When Sc2Pt4ZnCd in Cmmm is calculated with hybrid DFT (HSE06), the polycrystalline P-wave velocity is 4.454 km/s, the S-wave velocity of the polycrystalline material is 2.384 km/s and the θ_D from elastic constants is 312.3 K. When YNi2 in Fd-3m is calculated with HSEsol, the density of states within about 0.2 eV of the Fermi energy is 0.280 states/eV per atom. We ran DFT (r2SCAN) on N2 S1 Ta3 in P6₃/mmc and found that its ΔH_f is -0.8 eV/atom. We ran BLYP on C2 Pb5 Si1 in R3m and found that its density of states within about 0.2 eV of the Fermi energy is 0.308 states/eV per atom. We ran r2SCAN+D3(BJ) on Br6 Mg1 Th1 in P-31m and found that its average volume per atom is 35 Å³/atom. When Pd9 Ta2 V1 in P-3m1 is calculated with hybrid DFT (HSE06), the density of states within about 0.4 eV of the Fermi energy is 0.531 states/eV per atom, the spin polarization near E_F is 35.23 %, the largest atomic spin magnetic moment is 2.616 Bohr magnetons and the ΔE_mix vs. Pm-3m VPd₃ and Pm-3m TaPd₃ is -124.7 meV per atom. We ran DFT (LDA) on Cu3 Mg2 Sc1 in P4/mmm (at the lattice parameters of Mg₂ScPd₃) and found that its density of states within about 0.2 eV of the Fermi energy is 0.430 states/eV per atom. When Gd1 O4 Sr1 in Cm is calculated with MACE-MPA-0 (machine-learned potential), the wavenumber of the lowest-lying optical phonon at the Brillouin zone centre (negative if imaginary) is 93.51 1/cm. When KZn2BO3Br2 in R32 is calculated with SevenNet-0 (machine-learned potential), the shear modulus (VRH average) is 11.39 GPa, the Young's modulus (Voigt–Reuss–Hill average) is 29.93 GPa, the elastic stiffness c11 is 74.09 GPa, the elastic stiffness c12 is 32.06 GPa, the elastic stiffness c13 is 14.47 GPa and the elastic stiffness c33 is 22.48 GPa. We ran rVV10 on Se3 Te1 W2 in P-6m2 (remark: without LO-TO splitting) and found that its ω_max(Γ) is 284 1/cm. When Br1 Cl2 O1 Ta1 in C2/m is calculated with r2SCAN-L, the computed E_g is 2.9 eV. We ran DFT (LDA) on Ba2Nb2O7 in C2/m (-1.5% uniaxial strain along [010]) and found that its E(ε) − E(0) is 0.184 meV per atom and its σ (uniaxial, tension positive) is -0.191 GPa. When Ag1 Hf1 Mo1 Ti1 in P4mm is calculated with RPA@r2SCAN, the ΔH_f is 0.0 eV/atom. We ran DFT (PBEsol) on Al2 Br4 Hg1 Pb1 in C2/m and found that its ΔH_f is -0.5 eV/atom. When Al1 Mo2 Ru1 in Immm is calculated with DFT (r2SCAN), the average volume per atom is 15 Å³/atom. When Be4 Cd1 Te5 in I-4m2 (uniaxially strained by +0.8% along [001]) is calculated with hybrid DFT (HSE06), the computed lowest direct bandgap is 2.512 eV, the E(ε) − E(0) is 0.349 meV per atom and the σ (uniaxial, tension positive) is 0.570 GPa.